Computed values

## Mg₂SiO₄ [P3̄m1], at 7.5 GPa
PBE results
enthalpy relative to the Pnma structure: 65.78 meV/atom

## PdSi [Pmmn], at 1.5 GPa
PBE results
remark: doubtful: it includes the strain energy of another functional's geometry
enthalpy relative to the Pnma structure: 36.36 meV/atom

## PtSi [P6₃/mmc], at 12 GPa
PET-MAD-S 1.6 (machine-learned potential) results
enthalpy relative to the Pnma structure: 105.9 meV/atom